DFT results

Within PW91, the (010) surface of Ca2Ge2Se3Te3 [Cm] (4.8 Å film) is found to have an EA of 3.63 eV.

In the lab, Al (Fm-3m) shows a mean surface energy of 1.1 J/m² (300 K, approximate). Within PBEsol, a (10-10) slab of hexagonal close-packed aluminum (film thickness 14.8 Å) is found to have an E_surf of 0.98 J/m2.